{"compound": "CdGa2O4", "space_group": "Pnma, No. 62", "method": "DFT (r2SCAN)", "average volume per atom [Å^3/atom]": 10}